First-principles data

Q: What does r2SCAN with a full core hole give for an O atom (neighbours Ga at 1.79 Å (which has 3 O), In at 2.14 Å (5 O), In at 2.25 Å (6 O); 1.99 Å from the defect) at an O vacancy (charge +2; the missing O was bonded to 1 In and 2 Ga; nearest metals Ga at 2.2 Å, In at 2.5 Å, Ga at 2.7 Å, Ga at 3.2 Å and In at 3.7 Å) in amorphous InGaZnO4 (cooled at 3 K/ps) (1 eV broadening, energy scale calibrated to ZnO's measured peak) (remark: not checked against measurements; a learned potential made the glass; includes a lasting rearrangement of the glass)?
A: The peak cross-section of the O K-edge absorption (1st of 3 peaks) is 1.15 Mb, the peak cross-section of the O K-edge absorption (2nd of 3 peaks) is 0.97 Mb and the peak cross-section of the O K-edge absorption (3rd of 3 peaks) is 0.40 Mb.